Calculated properties

Crystal; System; Theory; Remark; Mean initial-state O 1s binding-energy shift (relative to the same atoms without the defect) [eV]
amorphous oxide with a metal composition of In:Ga:Zn = 5:1:6; "17 non-hydroxyl O atoms (those within 4 Å of the defect) at an O vacancy holding two H (charge 0; as one H on metal and a hydroxyl; the missing O was bonded to 2 In and 1 Ga; nearest metals Ga at 1.9 Å, In at 2.3 Å, In at 2.5 Å, Zn at 3.2 Å and Zn at 3.8 Å)"; r²SCAN; "not checked against measurements; a learned potential made the glass; it may ionize in a larger cell"; 0.06